## tetragonal ordered Mg0.5Zn0.5Se [P-4m2, #115], lead-for-zinc substitution, ordered phase of the alloy
r2SCAN+rVV10 results
d_min(Pb–Se), q = +2: 2.64 Å
distance of the Pb atom from the lattice site, charge +2: 0.02 Å